Computed values

Formula & Space group & System & Theory & Remark & Result \\
\hline
low-density amorphous InGaZnO4 (4.75 g/cm³) & - & O atom (bonded to 2 Ga and 1 Zn; 2.64 Å from the defect) at interstitial H (charge -1; as H on metal; nearest metals Zn at 1.7 Å, In at 2.2 Å, In at 2.2 Å, Ga at 2.9 Å and In at 3.3 Å) & LAK on r2SCAN geometries & such values missed their lab check; a learned potential made the glass; usually not the lowest form at this charge; includes a lasting rearrangement of the glass & ¹⁷O quadrupolar coupling constant C_Q 4.69 MHz \\
gaseous Ru(Me-amd)2⁺ & - & doublet, cation of: bis(N,N'-dimethylacetamidinato)ruthenium & B2GP-PLYP-D3(BJ)//ωB97X-D3(BJ) & a ground state's spin is unsure & change in electronic energy from doublet to quartet 0.08 eV \\
interstitial O in the subsurface of Si-terminated NiSi2(111) & - & weakest-bound O at 5.9 atoms/nm² (3/cell), most stable subsurface site at depth ≤ 2.58 Å, others still adsorbed & rev-vdW-DF2 & this method missed its lab check on pure metals; the layer reconstructs the surface, and other reconstructions may be lower; a whole plane shifted sideways, so it may depend on the slab's size; reference state: metastable, as a structure with a displaced host atom lies lower & ΔE vs. O(ads) 0.89 eV \\
WSi2 & I4/mmm & free-standing 0.68 nm thick (110) film, 3 atomic layers, with 5.6 F atoms/nm² adsorbed in an ordered layer on the top face, 300 K, current along [1-10] & RPBE on rescaled r2SCAN geometries & not checked against measurements & width-normalized ballistic conductance 4.80 G₀/nm; G_ballistic/A 0.541 ×10¹⁵ S/m²; ratio of ballistic conductance per cross-sectional area to that of the bulk 4.07; ratio of electrical conductivity to that of the bulk for a common constant relaxation time 2.12; majority-spin ballistic conductance fraction G_maj/(G_maj + G_min) 51 %; fraction of the adsorbate-free film's ballistic conductance along the same lattice direction 0.657 \\
Hf(NMe2)4 adsorbed on bare wurtzite ZnO(10-10) & - & non-dissociative adsorption, θ = 0.54 nm⁻² & ωB97M-V//r2SCAN+rVV10 & not checked against measurements & adsorption energy (negative if bound) -4.22 eV \\
surface-hydroxylated m-ZrO2(-111) (4.5 OH_br/nm²) & - & O atom (bonded to H and C, and to Zr of the surface; donating an H bond to O) of intact adsorbed EtOH, surface coverage 0.75 nm⁻² & PBEsol ΔSCF on r2SCAN+rVV10 geometries & its lab check passed, but had no case like this; a bond of the surface opens & E_B(O 1s) (adsorbate-free surface E_vac = 0, calibrated to one experimental line) 537.24 eV; O 1s binding energy shift relative to the substrate peak 2.41 eV \\
amorphous In-Ga-Zn oxide (In:Ga:Zn = 2:2:1) & - & O atom (bonded to 3 In and 1 Zn at 2.04 to 2.37 Å), defect-free, quenched sample 6 & LAK on r2SCAN geometries & such values missed their lab check; a learned potential made the glass & ¹⁷O quadrupolar coupling constant C_Q -4.76 MHz \\
bare Cu(100) & - & ordered monolayer of the thiol C11H24S (R-SH → RS* + ½ H2, R = undecyl), 5.26 molecules per nm², 2 per cell & r2SCAN+rVV10 on rev-vdW-DF2 geometries & this kind of calculation missed its lab check; without the metal adatoms that real thiolates bind; such changes were mostly too negative & ΔΦ -1.61 eV \\
W(110) with a (2×1) overlayer of 0.5 ML O in threefold hollow sites & - & reaction HfCp(NMe2)3 → C11H22HfN3* + H* (by C-H scission, on the surface's metal atoms; HfCp(NMe2)3 = (cyclopentadienyl)tris(dimethylamido)hafnium), 1.13 nm² supercell & r2SCAN+rVV10 & crowded by its periodic images & d_TS(C–H) of the bond cleaved in the reaction 1.57 Å; minimum possible magnitude of the transition state's imaginary frequency 1009 cm^-1 \\
reaction SiF3(OSiH3)(g) + e⁻ → SiF3⁻(g) + SiH3O(g) & - & - & PBE0-D3(BJ)//ωB97X-D3(BJ) & not checked against measurements & thermochemical threshold at 0 K 3.61 eV \\
silicon (100)-(2×1) surface, dimer dangling bonds each saturated by one H & - & reaction Si-H* + BCl3 → Si-BCl2* + HCl (ligand exchange on a hydrogen-ended surface), 1.18 nm² surface cell & HSE06-D3(BJ)//r2SCAN+rVV10 & not checked against measurements & adsorption energy before reaction (negative if bound) -0.36 eV; overall reaction energy, from separated reactants to separated products 0.43 eV; reaction energy from separated reactants to adsorbed products, before desorption 0.23 eV; desorption energy of the gaseous product 0.20 eV \\
c-[CCH2CH2CHCH(O)CH2CH2CH]* + O* → c-[CCCH2CH2CH(O)CHCH2CH2]* + OH* on Ir(211) & - & - & rev-vdW-DF2 & - & C-H separation at the saddle point for the dissociating bond 1.42 Å; d(H–O) at the transition state for the incipient bond 1.27 Å; transition-state imaginary-mode wavenumber with immobile slab atoms, sign dropped 1547 cm^-1; transition-state net Bader charge of the adsorbate -1.15 e; zero-point vibrational energy correction to the forward reaction barrier -0.18 eV \\
SiHOCH(CH2N(CH3)2)(CH3)/Ni(111) & - & - & rev-vdW-DF2 & - & r(O–Si) within the adsorbate 1.65 Å; r(Si–H) within the adsorbate 1.72 Å \\
gas-phase dissociation Hf(NMe2)3(OH)⁻ → Hf(NMe2)2(OH) + NMe2⁻ & - & - & ωB97M-V//ωB97X-D3(BJ) & not checked against measurements; more diffuse functions might bind the anion more; the ion is at best metastable & dissociation energy at 0 K 2.96 eV \\
supported cluster of 2 gold atoms on bare β-Mo2N(001) & - & lowest-lying isomer found, unreacted with the support & RPBE & the same calculation in r2SCAN+rVV10 missed its lab check & E_b = [n E_adatom/slab − E_cluster/slab − (n − 1) E_slab]/n -0.60 eV; E_detach (one atom to an isolated adatom) -1.20 eV; formation energy per atom with respect to bulk metal 0.15 eV; average binding energy per atom of the supported cluster, free-atom reference (positive = bound) 2.31 eV \\
formation of the loosely bound complex GaCl2(CO)⁻ and a free Cl atom by DEA to GaCl3(CO) in the gas phase & - & - & B2GP-PLYP-D3(BJ)//ωB97X-D3(BJ) & not checked against measurements & thermochemical threshold at 0 K 1.30 eV \\
initially bare bixbyite In2O3(111), after replacing 5.1 O per nm² by 2 Br each & - & reaction O(surface) + Br2(g) → 2 Br(surface) + 1/2 O2(g), 1.78 nm² cell & HSE06//r2SCAN+rVV10 & not checked against measurements; a rebuilt layer, which a real surface needn't reach & average reaction energy from zero to this coverage -0.38 eV \\
Cu_n (n = 5) on bare rutile-phase TiO2(110) & - & lowest-lying isomer found, unreacted with the support & DFT (PBEsol) & the same calculation in r2SCAN+rVV10 missed its lab check; depends on the slab's thickness & E_b = [n E_adatom/slab − E_cluster/slab − (n − 1) E_slab]/n 0.67 eV; E_detach (one atom to an isolated adatom) 1.53 eV; formation energy per atom with respect to bulk metal 1.26 eV; average binding energy per atom of the supported cluster, free-atom reference (positive = bound) 2.81 eV; reaction energy for dissociation into adsorbed fragments of 3 and 2 atoms 1.45 eV \\
gaseous RhO & - & name: rhodium monoxide & PBE0-D3(BJ)//ωB97X-D3(BJ) & the doublet is spin-contaminated, so the true gap may differ much & ΔE_elec (doublet − quartet) 0.30 eV \\
gaseous VCl3(OEt) & - & name: trichloro(ethoxo)vanadium & r2SCAN-D4//ωB97X-D3(BJ) & not checked against measurements & vertical ionization energy 8.26 eV; first adiabatic ionization energy 7.99 eV; vertical first electron affinity 2.20 eV; adiabatic electron affinity EA_ad 2.81 eV; vertical detachment energy of the anion 3.21 eV \\
added Al atom in hydrogenated amorphous silicon carbide with 42% H (SiC:H) & - & q = +3, average of the lowest-energy sites of the cells & DFT (r2SCAN) & the glass is a bond-switching model & M_tot 0 μ_B \\
low quartz (SiO2) & - & v_{O}–H_{i} complex, net charge -1 e & DFT (r2SCAN) & - & q_Bader(O) averaged over 2 atoms 3.1 Å from the defect center -1.62 e; Bader charge on a single Si atom at 3.1 Å from the defect centre 3.22 e; Bader charge on a single Si atom at 3.2 Å from the defect centre 3.23 e; Bader charge on a single O atom at 3.2 Å from the defect centre -1.62 e; Bader charge on a single O atom at 3.3 Å from the defect centre -1.62 e; Bader charge on a single O atom at 3.5 Å from the defect centre -1.62 e \\
aminated monoclinic HfO2(001), with 3.8 bridging NH2 and 3.8 bridging OH per nm² & - & (dimethylamino)trimethylsilane adsorbed, 1.06 nm² cell & transition-state theory on rev-vdW-DF2//r2SCAN+rVV10 & not checked against measurements; the slab has a lower form & Arrhenius parameter E_a of molecular desorption at 250 °C 0.49 eV; log10(k_des/s⁻¹) for molecular desorption at 150 °C 11.5; log10(k_des/s⁻¹) for molecular desorption at 250 °C 12.7 \\
gas-phase dissociative ionization e⁻ + Mo(NtBu)F2 → Mo(NtBu)F + F⁺ + 2 e⁻ & - & - & r2SCAN-D4//ωB97X-D3(BJ) & not checked against measurements & thermochemical threshold at 0 K 22.91 eV \\
elementary step CH3NC(CH2)NCH3* + O* → CH3NC(CH2)NCH2* + OH* on Ru(10-11) & - & - & optB88-vdW//rev-vdW-DF2 & the same calculation in rev-vdW-DF2 missed its lab check & transition-state energy relative to the separately adsorbed reactants 1.36 eV \\
Co(0001) (clean surface) & - & tricarbonyl(trimethylenemethane)ruthenium adsorbed, 0.84 nm² supercell, gas pressure 10 Pa & transition-state theory on rev-vdW-DF2//r2SCAN+rVV10 & this method missed its lab check on desorption; the adsorbed molecule has a nearly broken bond & log10 θ_eq of the intact molecule at 250 °C, neglecting reactions 0.0 \\
gaseous TiCl2(NMe2)2⁻ & - & doublet, anion of: dichlorobis(dimethylamido)titanium & ωB97X-D3(BJ) & - & central atom–ligand distance d(Ti–Cl) 2.355 Å; central atom–ligand distance d(Ti–N) 1.937 Å; chlorine–titanium–chlorine angle 113 °; smallest angle subtended at titanium by its chlorine and nitrogen neighbours 108 °; widest Cl–Ti–N angle 111 °; nitrogen–titanium–nitrogen angle 106 ° \\
Pca2₁ ZrO2 with La on 6.25% and Nb on 6.25% of the cation sites & - & (001) thin film under 0% epitaxial strain, equal biaxial, one Zr28La2Nb2O64 SQS supercell, single-domain, Cartesian 1 along the longest lattice vector of the polar cell, 3 along +P with fluorite as the zero of polarization & r2SCAN+rVV10 & not checked against measurements & effective d33 of a film clamped by its substrate, along the film normal -5.78 pm/V \\
second activated complex formed as HF acts with H3O⁺ to break the Si–N bond of Si(NH2)3-N(CH3)2 (a cluster mimicking SiCN) in aqueous solution & - & 3 further explicit waters, etchant at 1 mol/L, its parts already together, associative path; at this point: Si-N breaks & ωB97M-V/SMD//B3LYP-D4 & - & bond order (Wiberg) of the Si–N linkage to the departing fragment 0.06; intrinsic atomic orbital (IAO) charge on the Si center 1.87 e; partial charge on the leaving nitrogen from intrinsic atomic orbital analysis -0.53 e \\
amorphous In-Ga mixed oxide with a molar In-to-Ga ratio of 1:1 & - & O atom (bonded to 2 In and 1 Ga; 2.88 Å from the defect) at interstitial H (charge -1; as H on metal; nearest metals In at 1.8 Å, Ga at 2.7 Å, In at 2.8 Å, Ga at 2.9 Å and Ga at 3.1 Å) & DFT (r2SCAN) & not checked against measurements; a learned potential made the glass; usually not the lowest form at this charge; without the cell's charged background, about 0.2 eV higher per unit of positive charge; with the core hole its sign may differ & initial-state O 1s core-level binding energy shift relative to the O average in the defect-free film -0.23 eV; O 1s binding energy shift in the initial-state approximation, relative to the same atom without the defect -0.13 eV \\
monoclinic Ga2O3 & C2/m & monoclinic β-gallia structure with a > c > b and β = 104°, tensile loading in the [010] direction, all other stresses zero & DFT (PBEsol) & - & tensile Cauchy stress σ at a strain of 1% 2.57 GPa; tensile Cauchy stress σ at a strain of 2.5% 6.12 GPa; tensile Cauchy stress σ at a strain of 5% 11.3 GPa; tensile Cauchy stress σ at a strain of 7.5% 15.6 GPa \\
HCl adsorbed on Al-terminated RuAl(100) & - & - & optB88-vdW//rev-vdW-DF2 & the same calculation in rev-vdW-DF2 missed its lab check on binding energies & adsorption Gibbs free energy ΔG_ads(T, p) at T = 200 °C and p = 10 Pa, harmonic approximation 0.65 eV; adsorption Gibbs free energy ΔG_ads(T, p) at T = 300 °C and p = 10 Pa, harmonic approximation 0.85 eV; adsorption Gibbs free energy ΔG_ads(T, p) at T = 400 °C and p = 10 Pa, harmonic approximation 1.04 eV \\